First-principles data

At the r2SCAN on HSE06 geometries level, a fluorine substitutional on carbon complexed with a titanium substitutional on silicon in 4H-carborundum (4H polytype, charge 0, spin 1/2, on the hexagonal site of Si and the quasi-cubic site of C, about Cs symmetry, nucleus: Ti with 3 C at 1.99 to 2.08 Å and 1 F at 2.02 Å, part of the defect and with the most spin) (remark: transition-metal guests' couplings missed their lab check; much of the isotropic part may be the PAW potential's error; the orbital term is left out, and may be large; in a test radical the isotropic part was over 25% off the all-electron value) shows an isotropic hyperfine parameter a for ⁴⁷Ti of -0.93 MHz. According to HSE06 ΔSCF on r2SCAN+rVV10 geometries, a surface O atom (bonded to Si, and to Hf of the adsorbate; 0.3 Å below the adsorbate-free surface's top heavy atom) beside the adsorbed product of the step O-HfCl3* + H → O-HfCl2* + HCl (earlier: HfCl4 binds at O-H and loses Cl as HCl) on α-cristobalite SiO2(101) with 4.9 single silanols per nm² (coverage 0.61 per nm²) (remark: its lab check passed, but had no case like this; the product may have lower forms) has an O 1s binding energy (referenced to the vacuum level of the adsorbate-free surface, calibrated to one measured line) of 536.89 eV and an O 1s binding energy shift relative to the substrate peak of -1.06 eV. At the r2SCAN+rVV10 level, Si(111), with one OH on each top Si atom, after replacing 2.6 OH per nm² by F (1.15 nm² cell) (remark: from a provisional projection) shows an average back-bond ICOHP to Si before surface modification (bonds that stay intact, surface Si that receives 1 added F) of -5.62 eV and a mean ICOHP per intact Si–Si back bond in the modified surface, surface Si carrying 1 added F of -5.70 eV. At the TASK level, a three-N-backbonded Si dangling bond plus SH near the interface between Si$_{3}$N$_{4}$ and the polar faces of GaN (interface 2, GaN (000$\bar{1}$) (N face)/amorphous Si$_{3}$N$_{4}$, d = 1.0 Å into the Si$_{3}$N$_{4}$) (remark: one site in one model; one charge is only metastable; the glass itself may hold the carrier; a lower structure may be missing; the passivant also bonds to other atoms; a nearby site is lower; a lower state of another sort isn't counted; the same calculation in HSE06 missed its lab check) shows an energy of the +1/0 transition level relative to the valence-band edge of GaN of 0.23 eV. According to optB86b-vdW, antiparallel bilayer CdI$_{2}$-type ZnBr$_{2}$ on GaSe, AbbA BaC stacking (stacking listed bottom to top, anions in uppercase, layers strained to a common in-plane lattice constant) (remark: not checked against measurements) has a dipole potential step (upper vacuum relative to lower vacuum) of 69.2 mV, an ω$_{shear}$ (rigid layers) of 12.9 cm-1 and a rigid-layer breathing mode frequency of 27.0 cm-1. At the PW6B95-D3(BJ)//ωB97X-D3(BJ) level, the gas-phase formation of Mo(CH$_{3}$S)F$_{5}$ and HF from MoF$_{6}$ and CH$_{3}$SH by protonolysis (remark: the same calculation in ωB97M-V missed its lab check on activation energies) shows an enthalpy barrier at 298 K with respect to the free reactants on the singlet potential energy surface of 52.9 kJ mol⁻¹. At the r2SCAN+rVV10 level, wurtzite AlN with Zn on 16.7% of the cation sites and Zr on 16.7% of the cation sites ((0001) film at -3% biaxial strain, one quasi-random Al32Zn8Zr8N48 cell, uniform polarization reversal through the layered hexagonal structure) (remark: this method missed its lab check; real films switch at far lower fields) shows an intrinsic coercive field from max. dE/dP along the path, forward switching of 43.7 MV/cm and a theoretical intrinsic coercivity from the steepest slope of the polarization-reversal path, backward of 43.0 MV/cm. At the rev-vdW-DF2 level, the reaction O2* → 2 O* on Ir(211) precovered with 1.6 (MeCp) per nm² (1.82 nm² cell) (remark: this method missed its lab check on clean surfaces' barriers; no saddle was found on the path) shows a maximum energy along the proposed path relative to the separately adsorbed products of 2.63 eV.